Simulation summary

Crystal, Space group, System, Method, Remark, Energy difference ΔE with respect to the unstrained lattice [meV atom⁻¹], Uniaxial tensile stress (negative in compression) [GPa]
tetragonal RuIn3, P42/mnm, +1.5% uniaxial strain parallel to [001], GGA-PBEsol, -, 1.202, 1.189
tetragonal Fe, I4/mmm, "+2.4% strain along [001], no Poisson relaxation", MACE-MPA-0 (machine-learned potential), doubtful, 1.490, 1.836